Computed values

According to PBEsol, tetragonal intermetallic Ti4NiAg (space group P4/mmm, no. 123) (ε_biax = +2% in the (110) plane) has a volume of 15.6 Å^3/atom.

According to r²SCAN, rhombohedral La2VNiO6 (lanthanum vanadium nickel oxide) (space group R-3, no. 148) (remark: not the ground state) has a volume of 11.8 Å^3/atom.

At the SevenNet-0+D3(BJ) (machine-learned potential) level, MgCdHg2Se4 (space group R3m) (R3m order with 30% unlike pairs) shows a volume of 28.4 Å^3/atom.

According to LDA, tetragonal CdAgPS4 (space group I-4, no. 82) has a volume of 22.3 Å^3/atom.

According to HSE06, cubic Ba2SnTiO6 (barium tin titanium oxide) (space group Fm-3m, no. 225) ([110] axis strained uniaxially by -3%) has a volume of 13.1 Å^3/atom.

According to LDA, monoclinic HfZrSe2Te2 (space group P2/m, no. 10) has a volume of 25.7 Å^3/atom.

According to PBEsol, cubic intermetallic YZnAl4 (space group F-43m, no. 216) has a volume of 18.8 Å^3/atom.

According to r²SCAN, orthorhombic intermetallic Ta3W3Ti2 (space group Immm, no. 71) (under 8 GPa) has a volume of 16.2 Å^3/atom.

According to PBEsol, Sc5Ag4Li (space group P4/mmm) has a volume of 19.5 Å^3/atom.

At the r²SCAN level, Ca2Pt2GaSn3 (space group Cm) (at 1.5 GPa) shows a volume of 21.4 Å^3/atom.

At the HSE06+D3 level, monoclinic C2H6Hg2O6S2 (space group C2/c, no. 15) (under 6 GPa) shows a volume of 10.5 Å^3/atom.

According to HSE06, InAl5As5Sb (space group Cm) has a volume of 24.7 Å^3/atom.

At the r²SCAN level, tetragonal intermetallic AgPtCuAl5 (space group P4mm, no. 99) ([001] axis strained uniaxially by -0.75%) shows a volume of 14.9 Å^3/atom.

At the r²SCAN level, trigonal intermetallic V3Fe2Pt (space group P3m1, no. 156) (remark: doubtful) shows a volume of 13.5 Å^3/atom.

According to PBEsol, triclinic Ag2SrGeS3Se (space group P1, no. 1) has a volume of 22.5 Å^3/atom.

At the HSE06 level, monoclinic Y2Cr2C3 (yttrium chromium carbide) (space group C2/m, no. 12) (ε_biax = +1% in the (001) plane) shows a volume of 13.3 Å^3/atom.